Q: What does RPBE give for SnTi2Ba3O9 (space group No. 35) (+2.4% uniaxial strain along [010])?
A: The volume is 14.5 Å³/atom.